Calculated properties

transition state of the gas-phase oxidative addition Ru(tmm)(CO)2 + NH3 → RuH(NH2)(tmm)(CO)2, singlet path; tmm: trimethylenemethane | ωB97X-D3(BJ) | N-H distance (breaking bond): 1.84 Å | Mayer bond order for the N-H bond being cleaved: 0.22 | forming Ru–N bond length: 2.15 Å | forming-bond Ru-N Mayer BO: 0.71 | forming Ru–H bond length: 1.59 Å | forming-bond Ru-H Mayer BO: 0.62
transition structure for PtH(CH₃)₂(NH₂)(CO) formation from Pt(CH₃)₂(CO) and NH₃ by gas-phase oxidative addition, singlet pathway | ωB97X-D3(BJ) | N-H distance (breaking bond): 1.89 Å | Mayer bond order for the N-H bond being cleaved: 0.23 | forming Pt–N bond length: 2.06 Å | forming-bond Pt-N Mayer BO: 0.72 | forming Pt–H bond length: 1.53 Å | forming-bond Pt-H Mayer BO: 0.82
the transition state of the gas-phase oxidative addition Mo(C6H6)(CO)2 + NH3 → MoH(C6H6)(NH2)(CO)2, singlet path | ωB97X-D3(BJ) | N-H distance (breaking bond): 1.66 Å | Mayer bond order for the N-H bond being cleaved: 0.27 | forming Mo–N bond length: 2.18 Å | forming-bond Mo-N Mayer BO: 0.70 | forming Mo–H bond length: 1.69 Å | forming-bond Mo-H Mayer BO: 0.51
transition structure for RhH(NH₂)Cl(CO) formation from RhCl(CO) and NH₃ by gas-phase oxidative addition, singlet pathway | ωB97X-D3(BJ) | N-H distance (breaking bond): 1.57 Å | Mayer bond order for the N-H bond being cleaved: 0.32 | forming Rh–N bond length: 2.01 Å | forming-bond Rh-N Mayer BO: 0.72 | forming Rh–H bond length: 1.55 Å | forming-bond Rh-H Mayer BO: 0.63
transition structure for MoH(NH₂)Cl₄ formation from MoCl₄ and NH₃ by gas-phase oxidative addition, along the triplet reaction coordinate | ωB97X-D3(BJ) | N-H distance (breaking bond): 3.26 Å | Mayer bond order for the N-H bond being cleaved: 0.00 | forming Mo–N bond length: 2.04 Å | forming-bond Mo-N Mayer BO: 0.76 | forming Mo–H bond length: 1.66 Å | forming-bond Mo-H Mayer BO: 0.91
gaseous NHBr2, name: dibromoamine | ωB97X-D3(BJ) | r(N-H): 1.018 Å | distance from central N to ligand Br: 1.881 Å | Br–N–Br valence angle: 111 deg | bond angle ∠(Br–N–H): 103 deg
gaseous NHCl2⁻, doublet, in loosely held pieces, anion of: dichloroamine | ωB97X-D3(BJ) | r(N-H): 1.055 Å | shortest nitrogen–chlorine distance: 1.676 Å
gas-phase oxidative addition of NH₃ to Ru(C₆H₆) to form RuH(C₆H₆)(NH₂) | ωB97X-D3(BJ) | r(N-H) for the reacting bond of reactant 2: 1.01 Å | N–H Mayer bond order in the second reactant (reacting bond): 1.00 | net atomic charge of N in the second reactant from Hirshfeld analysis: -0.33 e
transition state of the gas-phase oxidative addition Rh(C2H4)2(acac) + NH3 → RhH(C2H4)2(acac)(NH2), singlet path; acac: acetylacetonate | ωB97X-D3(BJ) | N-H distance (breaking bond): 1.58 Å | Mayer bond order for the N-H bond being cleaved: 0.17 | forming Rh–N bond length: 2.04 Å | forming-bond Rh-N Mayer BO: 0.82 | forming Rh–H bond length: 1.54 Å | forming-bond Rh-H Mayer BO: 0.60
transition structure for IrH(CH₂CHCH₂)(NH₂)(CO)₂ formation from Ir(CH₂CHCH₂)(CO)₂ and NH₃ by gas-phase oxidative addition, singlet pathway | ωB97X-D3(BJ) | N-H distance (breaking bond): 1.48 Å | Mayer bond order for the N-H bond being cleaved: 0.39 | forming Ir–N bond length: 2.15 Å | forming-bond Ir-N Mayer BO: 0.50 | forming Ir–H bond length: 1.64 Å | forming-bond Ir-H Mayer BO: 0.59
gas-phase oxidative addition of NH₃ to Co(CO)₂(NO) to form CoH(NH₂)(CO)₂(NO) | ωB97X-D3(BJ) | r(N-H) for the reacting bond of reactant 2: 1.01 Å | N–H Mayer bond order in the second reactant (reacting bond): 1.00 | net atomic charge of N in the second reactant from Hirshfeld analysis: -0.33 e
gaseous NHBr⁻, triplet, in loosely held pieces, anion of: bromohydridonitrogen | ωB97X-D3(BJ) | r(N-H): 1.050 Å | r(N-Br): 3.490 Å | bond angle ∠(Br–N–H): 0 deg
the reactant complex of the gas-phase oxidative addition Co(CO)3 + NH3 → CoH(NH2)(CO)3, doublet | ωB97X-D3(BJ) | N–H separation for the bond that undergoes scission in the reaction: 1.02 Å | N-H Mayer bond order (bond broken by the reaction): 0.98 | r(Co–N) for the bond made in the reaction: 2.10 Å | Mayer bond order of the new Co–N bond made by the reaction: 0.31 | r(Co–H) for the bond made in the reaction: 2.64 Å | Mayer bond order of the new Co–H bond made by the reaction: 0.00
gas-phase oxidative addition Ir(MeCp) + NH3 → IrH(MeCp)(NH2) | ωB97X-D3(BJ) | r(N···H) in the product (cleaved bond): 2.34 Å | product Mayer bond order for the broken nitrogen–hydrogen bond: 0.00 | Ir-N distance in the product (new bond): 1.90 Å | BO_Mayer(Ir–N) of the new bond in the product: 1.21 | Ir-H distance in the product (new bond): 1.60 Å | BO_Mayer(Ir–H) of the new bond in the product: 0.94
gaseous NH, name: imidogen | ωB97X-D3(BJ) | r(N-H): 1.041 Å
transition structure for NiH(NH₂)Cl₂ formation from NiCl₂ and NH₃ by gas-phase oxidative addition, singlet pathway | ωB97X-V | N-H distance (breaking bond): 1.95 Å | Mayer bond order for the N-H bond being cleaved: 0.20 | forming Ni–N bond length: 1.78 Å | forming-bond Ni-N Mayer BO: 1.04 | forming Ni–H bond length: 1.40 Å | forming-bond Ni-H Mayer BO: 0.72
gas-phase oxidative addition of NH₃ to Rh(CH₂CHCH₂)(CO)₂ to form RhH(CH₂CHCH₂)(NH₂)(CO)₂ | ωB97X-D3(BJ) (remark: a species has a lower, rearranged form) | r(N···H) in the product (cleaved bond): 2.49 Å | product Mayer bond order for the broken nitrogen–hydrogen bond: 0.05 | Rh-N distance in the product (new bond): 2.07 Å | BO_Mayer(Rh–N) of the new bond in the product: 0.82 | Rh-H distance in the product (new bond): 1.56 Å | BO_Mayer(Rh–H) of the new bond in the product: 0.84